Calculated properties

clean (110) surface of tungsten, Mo(C6H6)2 adsorbed on a full inhibitor layer of aniline (bound by aniline → C6H6N* + ½ H2; 2.0 per nm²), surface cell area 1.48 nm² by transition-state theory on optB88-vdW//r2SCAN+rVV10 (remark: not checked against measurements; a structure isn't fully relaxed; with estimated vibrations) => Arrhenius activation energy of molecular desorption (250 °C) 0.86 eV, log10 of the rate constant of molecular desorption in s⁻¹ (150 °C) 6.1, log10 of the rate constant of molecular desorption in s⁻¹ (250 °C) 8.1, log10 of the rate constant of molecular desorption in s⁻¹ (350 °C) 9.4
a-Si3N4 with 4.3 NH2/nm² and 4.3 NH/nm², triethylaluminium adsorbed, surface cell area 1.16 nm² by transition-state theory on rev-vdW-DF2//r2SCAN+rVV10 (remark: not checked against measurements; one patch of a glass that a learned potential made; the slab has a lower form) => Arrhenius activation energy of molecular desorption (250 °C) 1.52 eV, log10 of the rate constant of molecular desorption in s⁻¹ (150 °C) 1.5, log10 of the rate constant of molecular desorption in s⁻¹ (250 °C) 5.0, log10 of the rate constant of molecular desorption in s⁻¹ (350 °C) 7.3, log10 of the rate constant of molecular desorption in s⁻¹ (450 °C) 9.0
aminated monoclinic HfO2(001), with 3.8 bridging NH2 and 3.8 bridging OH per nm², aniline adsorbed, 1.06 nm² cell by transition-state theory on ωB97M-V//r2SCAN+rVV10 (remark: not checked against measurements; the slab has a lower form) => Arrhenius activation energy of molecular desorption (250 °C) 0.98 eV, log10 of the rate constant of molecular desorption in s⁻¹ (150 °C) 6.1, log10 of the rate constant of molecular desorption in s⁻¹ (250 °C) 8.3, log10 of the rate constant of molecular desorption in s⁻¹ (350 °C) 9.8, log10 of the rate constant of molecular desorption in s⁻¹ (450 °C) 10.9
pristine (100) surface of TiN, 3-hexyne adsorbed, surface cell area 1.16 nm² by transition-state theory on rev-vdW-DF2//r2SCAN+rVV10 (remark: not checked against measurements) => Arrhenius activation energy of molecular desorption (250 °C) 0.71 eV, log10 of the rate constant of molecular desorption in s⁻¹ (150 °C) 9.4, log10 of the rate constant of molecular desorption in s⁻¹ (250 °C) 11.1, log10 of the rate constant of molecular desorption in s⁻¹ (350 °C) 12.2, log10 of the rate constant of molecular desorption in s⁻¹ (450 °C) 12.9
amorphous SiO2 with 4.1×10¹⁴ OH/cm², MoCl5 adsorbed on a full inhibitor layer of 1,2,4-triazole (bound by triazole + OH* → C2H2N3* + H2O; 3.4 per nm²), surface cell area 1.45 nm² by transition-state theory on r2SCAN+rVV10 (remark: not checked against measurements; one patch of a glass that a learned potential made; the slab has a lower form; with estimated vibrations) => Arrhenius activation energy of molecular desorption (400 °C) 1.44 eV, log10 of the prefactor of molecular desorption in s⁻¹ (400 °C) 18.6, log10 of the rate constant of molecular desorption in s⁻¹ (250 °C) 4.7, log10 of the rate constant of molecular desorption in s⁻¹ (400 °C) 7.8, log10 of the rate constant of molecular desorption in s⁻¹ (550 °C) 9.8
OH-terminated a-WO3 (4.1 OH/nm²) as a model for tungsten native oxide, (benzene)(1,3-cyclohexadiene)ruthenium adsorbed, surface cell area 1.46 nm² by transition-state theory on r2SCAN+rVV10 (remark: not checked against measurements; one patch of a glass that a learned potential made) => Arrhenius activation energy of molecular desorption (250 °C) 0.85 eV, log10 of the prefactor of molecular desorption in s⁻¹ (250 °C) 18.1, log10 of the rate constant of molecular desorption in s⁻¹ (150 °C) 7.9, log10 of the rate constant of molecular desorption in s⁻¹ (250 °C) 9.8, log10 of the rate constant of molecular desorption in s⁻¹ (350 °C) 11.1, log10 of the rate constant of molecular desorption in s⁻¹ (450 °C) 12.1
bare Cu(111), RuO4 adsorbed on a full inhibitor layer of 1,3-dimethylimidazol-2-ylidene (bound by IMe → C5H7N2* + ½ H2; 3.4 per nm²), less one molecule per cell,, 1.48 nm² cell by transition-state theory on r2SCAN+rVV10 (remark: not checked against measurements; the inhibitors move aside, over an unknown barrier; with estimated vibrations) => Arrhenius activation energy of molecular desorption (250 °C) 4.13 eV, log10 of the prefactor of molecular desorption in s⁻¹ (250 °C) 17.0, log10 of the rate constant of molecular desorption in s⁻¹ (150 °C) -32.2, log10 of the rate constant of molecular desorption in s⁻¹ (250 °C) -22.8, log10 of the rate constant of molecular desorption in s⁻¹ (350 °C) -16.4
amorphous TiO2 with 4.1×10¹⁴ OH/cm², tetrakis(dimethylamido)titanium adsorbed on a full inhibitor layer of bis(dimethylamino)dimethylsilane (bound by SiMe2(NMe2)2 + H* → SiC4H12N* + C2H7N; 2.0 per nm²), surface cell area 1.46 nm² by transition-state theory on optB88-vdW//r2SCAN+rVV10 (remark: not checked against measurements; one patch of a glass that a learned potential made; with estimated vibrations) => Arrhenius activation energy of molecular desorption (250 °C) 1.04 eV, log10 of the rate constant of molecular desorption in s⁻¹ (150 °C) 6.4, log10 of the rate constant of molecular desorption in s⁻¹ (250 °C) 8.8, log10 of the rate constant of molecular desorption in s⁻¹ (350 °C) 10.4
bare Mo(110), tricarbonyl(cycloheptatriene)molybdenum adsorbed on a full inhibitor layer of trimethoxy(propyl)silane (bound by Si(nPr)(OMe)3 → SiC5H13O2* + CH2O* + ½ H2; 2.0 per nm²), less one molecule per cell,, 1.54 nm² cell by transition-state theory on r2SCAN+rVV10 (remark: not checked against measurements; a structure isn't fully relaxed; with estimated vibrations) => Arrhenius activation energy of molecular desorption (250 °C) 2.60 eV, log10 of the prefactor of molecular desorption in s⁻¹ (250 °C) 21.3, log10 of the rate constant of molecular desorption in s⁻¹ (150 °C) -9.7, log10 of the rate constant of molecular desorption in s⁻¹ (250 °C) -3.7, log10 of the rate constant of molecular desorption in s⁻¹ (350 °C) 0.3
clean (0001) surface of ruthenium, (ethylcyclopentadienyl)(pyrrolyl)ruthenium adsorbed on a full inhibitor layer of acetic acid (bound by AcOH → C2H3O2* + ½ H2; 7.6 per nm²), less one molecule per cell,, surface cell area 1.57 nm² by transition-state theory on optB88-vdW//r2SCAN+rVV10 (remark: not checked against measurements; with estimated vibrations) => Arrhenius activation energy of molecular desorption (250 °C) 0.67 eV, log10 of the rate constant of molecular desorption in s⁻¹ (150 °C) 10.0, log10 of the rate constant of molecular desorption in s⁻¹ (250 °C) 11.5, log10 of the rate constant of molecular desorption in s⁻¹ (350 °C) 12.5
amorphous Al2O3 with 7.2×10¹⁴ OH/cm², MoCl5 adsorbed on a full inhibitor layer of aniline (bound by aniline + OH* → C6H6N* + H2O; 4.5 per nm²), less one molecule per cell,, surface cell area 1.11 nm² by transition-state theory on HSE06-D3(BJ)//r2SCAN+rVV10 (remark: not checked against measurements; one patch of a glass that a learned potential made; the adsorbed precursor has a lower state, perhaps behind a barrier; the slab has a lower form; with estimated vibrations) => Arrhenius activation energy of molecular desorption (400 °C) 0.60 eV, log10 of the rate constant of molecular desorption in s⁻¹ (250 °C) 10.7, log10 of the rate constant of molecular desorption in s⁻¹ (400 °C) 12.1, log10 of the rate constant of molecular desorption in s⁻¹ (550 °C) 12.9
AlN(0001) with 0.75 ML NH2 + 0.25 ML NH3 on the surface Al atoms, bis(tert-butylimido)bis(dimethylamido)molybdenum adsorbed, surface cell area 1.00 nm² by transition-state theory on ωB97M-V//r2SCAN+rVV10 (remark: not checked against measurements; crowded by its periodic images; the polar slab has an unscreened field) => Arrhenius activation energy of molecular desorption (250 °C) 0.98 eV, log10 of the rate constant of molecular desorption in s⁻¹ (150 °C) 7.2, log10 of the rate constant of molecular desorption in s⁻¹ (250 °C) 9.4, log10 of the rate constant of molecular desorption in s⁻¹ (350 °C) 10.9, log10 of the rate constant of molecular desorption in s⁻¹ (450 °C) 12.0